[DFT (r2SCAN)] ordered Au2In0.5Ga0.5Sn in No. 74: width of the energy range where the principal components of Re ε differ in sign = 0.00 eV, absorptive part ε2 of the interband dielectric function averaged from 800 to 2500 nm = 30
[DFT (r2SCAN)] PmPuN2I in No. 11: mass density = 7.66 g/cm3
[DFT (r2SCAN)] Ti4NbRh3 in No. 123: Re εr at 633 nm wavelength = 0.14, imaginary part of the dielectric function at 633 nm = 18
[DFT (r2SCAN)] Ag2Cu2AsO6 in No. 12: shear modulus of elasticity = 31.0 GPa, Young's modulus of elasticity = 83.0 GPa, Poisson's ratio (μ) = 0.34, mass density = 6.26 g/cm3, B = 62.6 GPa, universal anisotropy = 16
[DFT (r2SCAN)] V2FeCo9 in No. 123: CIE L* = 84, CIELAB a* = 2, yellowness (b*) = 2, C* = 3
[r2SCAN+rVV10] Tl3TaSe3S in No. 160: mean Tl Bader volume = 30.2 Å^3, mean Ta Bader volume = 15.6 Å^3, mean Se Bader volume = 34.1 Å^3, mean S Bader volume = 30.8 Å^3
[DFT (r2SCAN)] ZrNbNiP in P21/m: CIE L* = 74, CIELAB a* = 1, yellowness (b*) = -3, C* = 3
[DFT (r2SCAN)] La2ScAu3Al4 in No. 115: volume-normalized absorption cross section of a small nanosphere in water (400–700 nm) = 20 μm²/μm³, volume-normalized absorption cross section of a small nanosphere in water (700–1350 nm) = 5.8 μm²/μm³
[r2SCAN+U] Rb2LiPuBr5 in No. 36: energy above hull (E_hull) = 0.0 meV atom⁻¹, mass density = 4.37 g/cm3
[DFT (r2SCAN)] YRh2In in No. 225: imaginary part of the interband dielectric function at 0.5 eV = 60, imaginary part of the interband dielectric function at 0.75 eV = 51, imaginary part of the interband dielectric function at 1 eV = 44, imaginary part of the interband dielectric function at 1.25 eV = 38, imaginary part of the interband dielectric function at 1.5 eV = 26, imaginary part of the interband dielectric function at 2 eV = 12
[r2SCAN+rVV10] Ba2MnNpS5 in Cmc21: me* = 11.00 m₀
[DFT (r2SCAN)] ordered Cs0.75Rb0.25Au in No. 47: atomic volume = 37.9 Å³/atom
[DFT (r2SCAN)] LaNiZn4 in No. 187: bulk modulus = 92 GPa
[r2SCAN+SOC] C14H18MgO in No. 15: magnitude of the valence-band spin splitting = 0.00 meV, valence-band spin-splitting coefficient α = 0.00 eV Å, conduction-band spin splitting = 0.00 meV, conduction band spin splitting parameter αc = 0.00 eV Å
[DFT (r2SCAN)] AgAl7 in No. 225: bulk modulus = 94 GPa
[DFT (r2SCAN)] Pd2HfGa in No. 59: plasma frequency ωp = 3.48 eV, Fermi-surface rms average of vF = 3.56 ×10⁵ m/s, product of electrical resistivity ρ and carrier mean free path λ = 16.0 ×10⁻¹⁶ Ω m², minimum plasma frequency = 3.25 eV, maximum plasma frequency = 3.63 eV, product of resistivity and electron mean free path along the most favourable axis = 14.4 ×10⁻¹⁶ Ω m²
[hybrid DFT (HSE06)] Ba2CrSe4 in No. 62: computed electronic band gap = 1.07 eV
[r2SCAN+U+rVV10] CsTlMoCl6 in P312: ΔEf = -1.36 eV atom⁻¹
[DFT (r2SCAN)] KAgPb2 in Cmcm: imaginary part of the interband dielectric function at 0.5 eV = 14, imaginary part of the interband dielectric function at 0.75 eV = 21, imaginary part of the interband dielectric function at 1 eV = 18, imaginary part of the interband dielectric function at 1.25 eV = 22, imaginary part of the interband dielectric function at 1.5 eV = 24, imaginary part of the interband dielectric function at 2 eV = 19
[r2SCAN+U] NiGaCrO4 in No. 74: 3d-projected electron count per Ni site in the occupied bands = 8.2, VBM-referenced center of mass of the occupied Ni 3d partial DOS = -2.92 eV, 4s-projected electron count per Ga site in the occupied bands = 0.5, VBM-referenced center of mass of the occupied Ga 4s partial DOS = -6.92 eV, 4p-projected electron count per Ga site in the occupied bands = 0.8, VBM-referenced center of mass of the occupied Ga 4p partial DOS = -4.98 eV
[DFT (r2SCAN)] Ca2Rh3PdAs4 in P-4m2: computed electronic band gap = 0.00 eV
[r2SCAN+U] K2GaPuBr6 in No. 14: shortest Pu–Br distance = 2.87 Å, shortest Ga–Br distance = 3.09 Å, shortest K–Br distance = 3.30 Å
[DFT (r2SCAN)] Y5GeAs4 in No. 87: EFG tensor eigenvalue Vzz for Ge = 1.79 ×10²¹ V/m², asymmetry parameter η of the Ge EFG tensor = 0.00, magnitude of CQ(Ge) = 8.47 MHz, maximum germanium nuclear quadrupole resonance (NQR) frequency = 1.41 MHz, EFG tensor eigenvalue Vzz for As = -0.56 ×10²¹ V/m², asymmetry parameter η of the As EFG tensor = 0.88
[DFT (r2SCAN)] Fe2RuGa in P4/mmm: volume-normalized absorption cross section of a small nanosphere in water (400–700 nm) = 15 μm²/μm³, volume-normalized absorption cross section of a small nanosphere in water (700–1350 nm) = 4.1 μm²/μm³
[r2SCAN+rVV10] C10H6Br4Cl2CoN2 in No. 117: computed direct band gap = 1.75 eV
[hybrid DFT (HSE06)] RbPt(SO4)2 in No. 2: max. abs. magnetic moment per Pt atom (within atomic spheres) = 0.45 μB
[r2SCAN+rVV10] C3H7N2NaO5 in No. 19: electron density-of-states effective mass = 7.6 m₀, electron effective density of states (Nc) at 300 K = 5.3e+20 per cm³, CB1–CB2 separation = 0.00 eV, mh = 3.7 m₀, density of states effective mass of holes = 6.0 m₀, effective density of states in the valence band at 300 K = 3.7e+20 per cm³
[hybrid DFT (HSE06)] ordered Cs0.75Rb0.25H in No. 139: computed direct band gap = 3.15 eV, bandgap calculated with spin–orbit coupling (SOC) = 3.14 eV
[DFT (r2SCAN)] Cu(O2)F in Pmn21: bulk modulus = 93 GPa
[DFT (r2SCAN)] NaPO3NH3 in P63: 1s-projected electron count per H site in the occupied bands = 0.5, VBM-referenced center of mass of the occupied H 1s partial DOS = -6.83 eV
[r2SCAN+U] Ti4O7 in C2/m: computed electronic band gap = 1.39 eV; vs measured: Ti4O7 (phase not stated): optical gap = 0.25 eV (low-temperature phase, absorption onset near 5 um, optical absorption onset)
[r2SCAN shifted to the HSE06 gap] Na2TiGeS5 in No. 36: zero-frequency electronic refractive index = 2.42, high-frequency relative permittivity = 5.83, 589 nm refractive index = 2.65, zero-frequency electronic birefringence Δn(0) = 0.131, birefringence value (Δn) at λ = 589 nm = 0.251, photon energy at which the direct absorption coefficient reaches 1 μm⁻¹ = 2.57 eV